Computed values

monoclinic MnKFr2O4 [P2_1/m] / r2SCAN+U / computed min. direct gap: 2.40 eV